Computed values

amorphous-phase HfO2, reaction Hf-O + H2O → Hf-OH + H-O of one molecule with one Hf-O bond, at one 2.21 Å bond picked as typical, with the attacked Hf bonded to 6 O, and the leaving O to 4 Hf at angles of 92°, 97° and 121° to the bond, with the molecule beside it, before it reacts
functional: r2SCAN+rVV10
remark: a learned potential made the glass; other bonds change too
Hf–O distance (attacked atom to leaving atom): 2.27 angstrom
internuclear distance r between the attacked hafnium and the oxygen of the attacking molecule: 2.37 angstrom
distance between the O of the molecule and the transferred H: 1.02 angstrom
internuclear distance r from the migrating H to the leaving-group O: 2.39 angstrom